First-principles data

With HSE06 on r2SCAN geometries, we obtain for an In atom (bonded to 6 O; 3.31 Å from the defect) at interstitial H (charge -1; as a hydroxyl; nearest metals Ga at 2.3 Å, Ga at 2.5 Å, In at 2.5 Å, Ga at 2.9 Å and In at 3.0 Å) in amorphous In-Ga-O with In:Ga = 1:2 (remark: such values missed their lab check, which had only other elements; a learned potential made the glass; metals trap two of the electrons, and in HSE06 such forms are almost never as stable as charge +1; includes a lasting rearrangement of the glass) a ¹¹⁵In NQCC (C_Q) of -175 MHz.
With r2SCAN, we obtain for an In atom (bonded to 6 O; 2.77 Å from the defect) at interstitial H (charge -1; as a hydroxyl; nearest metals Ga at 2.3 Å, Ga at 2.4 Å, In at 2.7 Å, In at 2.8 Å and In at 3.0 Å) in amorphous phase of In-Ga-Zn-O with 2:3:1 cation stoichiometry (remark: such values missed their lab check, which had only other elements; a learned potential made the glass; metals trap two of the electrons, and in HSE06 such forms are almost never as stable as charge +1; includes a lasting rearrangement of the glass) a ¹¹⁵In NQCC (C_Q) of -194 MHz and an asymmetry parameter η of the electric field gradient tensor of 0.24.
Calculations on an In atom (bonded to 6 O; 3.53 Å from the defect) at an O vacancy holding one H (charge +1; as H on metal; the missing O was bonded to 3 In and 1 Zn; nearest metals Zn at 2.0 Å, In at 2.1 Å, In at 2.2 Å, In at 2.8 Å and In at 3.5 Å) in amorphous In-Zn-O with In:Zn = 2:1 with HSE06 on r2SCAN geometries (remark: such values missed their lab check, which had only other elements; a learned potential made the glass) yield a ¹¹⁵In NQCC (C_Q) of -119 MHz.
Calculations on an In atom (bonded to 7 O at 2.08 to 2.38 Å) in amorphous In-Ga oxide (In:Ga = 2:1) (defect-free, quenched sample 8) with r2SCAN with semicore states (remark: such values missed their lab check, which had only other elements; a learned potential made the glass) yield a ¹¹⁵In NQCC (C_Q) of -254 MHz.
With r2SCAN, we obtain for an In atom (bonded to 6 O; 3.21 Å from the defect) at an O vacancy (charge +2; the missing O was bonded to 2 In and 1 Ga; nearest metals Ga at 2.1 Å, In at 2.5 Å, In at 2.7 Å, In at 3.1 Å and In at 3.2 Å) in amorphous In-Ga-O with In:Ga = 3:1 (remark: such values missed their lab check, which had only other elements; a learned potential made the glass) a ¹¹⁵In NQCC (C_Q) of -196 MHz and an asymmetry parameter η of the electric field gradient tensor of 0.67.
Calculations on an In atom (bonded to 5 O; 2.20 Å from the defect) at an O vacancy (charge +2; the missing O was bonded to 1 In and 2 Zn; nearest metals Zn at 2.0 Å, In at 2.2 Å, Zn at 2.4 Å, Ga at 2.7 Å and Ga at 2.7 Å) in amorphous InGaZnO4 with LAK on r2SCAN geometries (remark: such values missed their lab check, which had only other elements; a learned potential made the glass; the sign means little, as η is near 1) yield a ¹¹⁵In NQCC (C_Q) of 257 MHz.
With LAK on r2SCAN geometries, we obtain for an In atom (neighbours O at 2.07, 2.11, 2.20, 2.23 and 2.36 Å; H at 1.79 Å; nearest metal Ga at 2.92 Å; 1.79 Å from the defect) at interstitial H (charge -1; as H on metal; nearest metals In at 1.8 Å, Ga at 2.0 Å, Zn at 2.0 Å, Ga at 2.8 Å and Ga at 3.1 Å) in amorphous phase of In-Ga-Zn-O with 3:2:1 cation stoichiometry (remark: such values missed their lab check, which had only other elements; a learned potential made the glass; usually not the lowest form at this charge; the sign means little, as η is near 1) a ¹¹⁵In NQCC (C_Q) of -241 MHz and an asymmetry parameter η of the electric field gradient tensor of 0.96.
Calculations on an In atom (bonded to 6 O; 3.95 Å from the defect) at an O vacancy (charge +2; the missing O was bonded to 2 In and 2 Zn; nearest metals In at 2.2 Å, Zn at 2.2 Å, In at 2.3 Å, Zn at 2.8 Å and Zn at 3.4 Å) in amorphous In-Zn-O with In:Zn = 1:2 with HSE06 on r2SCAN geometries (remark: such values missed their lab check, which had only other elements; a learned potential made the glass) yield a ¹¹⁵In NQCC (C_Q) of 357 MHz.
With LAK on r2SCAN geometries, we obtain for an In atom (bonded to 5 O; to 6 O without the defect; 3.16 Å from the defect) at interstitial H (charge -1; as a hydroxyl; nearest metals Ga at 2.7 Å, Zn at 2.7 Å, In at 2.8 Å, In at 3.0 Å and In at 3.2 Å) in amorphous phase of In-Ga-Zn-O with 10:1:1 cation stoichiometry (remark: such values missed their lab check, which had only other elements; a learned potential made the glass; it may ionize in a larger cell; metals trap two of the electrons, and in HSE06 such forms are almost never as stable as charge +1; includes a lasting rearrangement of the glass) a ¹¹⁵In NQCC (C_Q) of 207 MHz.
With LAK on r2SCAN geometries, we obtain for an In atom (bonded to 5 O; 3.59 Å from the defect) at an O vacancy (charge +2; the missing O was bonded to 1 In and 2 Ga; nearest metals Ga at 1.8 Å, In at 2.4 Å, Ga at 2.7 Å, Ga at 3.2 Å and In at 3.6 Å) in amorphous phase of In-Ga-Zn-O with 1:1:2 cation stoichiometry (remark: such values missed their lab check, which had only other elements; a learned potential made the glass) a ¹¹⁵In NQCC (C_Q) of 155 MHz.
Calculations on an In atom (bonded to 6 O; 2.99 Å from the defect) at interstitial H (charge +1; as a hydroxyl; nearest metals Zn at 2.3 Å, Zn at 2.4 Å, Zn at 2.5 Å, Zn at 2.6 Å and In at 2.8 Å) in amorphous phase of In-Ga-Zn-O with 1:3:6 cation stoichiometry with HSE06 on r2SCAN geometries (remark: such values missed their lab check, which had only other elements; a learned potential made the glass; includes a lasting rearrangement of the glass) yield a ¹¹⁵In NQCC (C_Q) of 195 MHz.
With r2SCAN, we obtain for an In atom (bonded to 6 O; 2.50 Å from the defect) at interstitial H (charge -1; as a hydroxyl; nearest metals Zn at 2.3 Å, In at 2.5 Å, Zn at 2.6 Å, In at 2.8 Å and In at 2.8 Å) in amorphous phase of In-Ga-Zn-O with 2:1:3 cation stoichiometry (remark: such values missed their lab check, which had only other elements; a learned potential made the glass; it may ionize in a larger cell; metals trap two of the electrons, and in HSE06 such forms are almost never as stable as charge +1; the sign means little, as η is near 1) a ¹¹⁵In NQCC (C_Q) of 68 MHz and an asymmetry parameter η of the electric field gradient tensor of 0.99.
With r2SCAN with semicore states, we obtain for an In atom (bonded to 6 O at 2.15 to 2.30 Å) in amorphous In2O3 (defect-free, melt-quenched sample 5) (remark: such values missed their lab check, which had only other elements; a learned potential made the glass) a ¹¹⁵In NQCC (C_Q) of -91 MHz.
Calculations on an In atom (bonded to 6 O; to 5 O without the defect; 3.92 Å from the defect) at an O vacancy (charge 0; the missing O was bonded to 2 In and 1 Zn; nearest metals In at 1.9 Å, Zn at 2.3 Å, Zn at 2.6 Å, In at 2.7 Å and Zn at 3.2 Å) in amorphous phase of In-Ga-Zn-O with 2:1:2 cation stoichiometry with LAK on r2SCAN geometries (remark: such values missed their lab check, which had only other elements; a learned potential made the glass; it may ionize in a larger cell) yield a ¹¹⁵In NQCC (C_Q) of 202 MHz.
Calculations on an In atom (bonded to 6 O at 2.11 to 2.33 Å) in amorphous phase of In-Ga-Zn-O with 4:1:1 cation stoichiometry (defect-free, melt-quenched sample 5) with r2SCAN with semicore states (remark: such values missed their lab check, which had only other elements; a learned potential made the glass; the sign means little, as η is near 1) yield a ¹¹⁵In NQCC (C_Q) of -99 MHz.
With HSE06 on r2SCAN geometries, we obtain for an In atom (bonded to 6 O; 3.46 Å from the defect) at interstitial H (charge -1; as H on metal; nearest metals In at 1.9 Å, In at 2.0 Å, In at 2.6 Å, In at 3.2 Å and In at 3.5 Å) in amorphous In-Zn oxide (In:Zn = 1:1) (remark: such values missed their lab check, which had only other elements; a learned potential made the glass; usually not the lowest form at this charge) a ¹¹⁵In NQCC (C_Q) of 164 MHz.
Calculations on an In atom (bonded to 5 O; to 6 O without the defect; 3.41 Å from the defect) at an O vacancy holding one H (charge -1; as H on metal; the missing O was bonded to 1 In and 2 Ga; nearest metals Ga at 1.7 Å, Ga at 2.1 Å, Ga at 2.5 Å, In at 3.2 Å and In at 3.4 Å) in amorphous In-Ga-Zn oxide (In:Ga:Zn = 1:2:1) with r2SCAN (remark: such values missed their lab check, which had only other elements; a learned potential made the glass; metals trap two of the electrons, and in HSE06 such forms are almost never as stable as charge +1; includes a lasting rearrangement of the glass) yield a ¹¹⁵In NQCC (C_Q) of 255 MHz and an asymmetry parameter η of the electric field gradient tensor of 0.53.
Calculations on an In atom (bonded to 5 O at 2.04 to 2.22 Å) in amorphous In-Zn-O with In:Zn = 5:1 (defect-free, melt-quenched sample 3) with LAK on r2SCAN geometries (remark: such values missed their lab check, which had only other elements; a learned potential made the glass) yield a ¹¹⁵In NQCC (C_Q) of 238 MHz.
Calculations on an In atom (neighbours O at 2.06, 2.11, 2.17 and 2.19 Å; H at 1.81 Å; nearest metal Zn at 3.01 Å; 1.81 Å from the defect) at an O vacancy holding one H (charge -1; as H on metal; the missing O was bonded to 3 In; nearest metals In at 1.9 Å, In at 2.2 Å, In at 2.2 Å, Zn at 3.5 Å and Zn at 3.5 Å) in amorphous phase of In-Ga-Zn-O with 3:1:2 cation stoichiometry with LAK on r2SCAN geometries (remark: such values missed their lab check, which had only other elements; a learned potential made the glass; it may ionize in a larger cell; metals trap two of the electrons, and in HSE06 such forms are almost never as stable as charge +1; includes a lasting rearrangement of the glass) yield a ¹¹⁵In NQCC (C_Q) of 223 MHz and an asymmetry parameter η of the electric field gradient tensor of 0.75.
Calculations on an In atom (bonded to 5 O at 2.04 to 2.27 Å) in amorphous In-Ga-O with In:Ga = 1:1 (defect-free, melt-quenched sample 5) with r2SCAN with semicore states (remark: such values missed their lab check, which had only other elements; a learned potential made the glass; the sign means little, as η is near 1) yield a ¹¹⁵In NQCC (C_Q) of -106 MHz.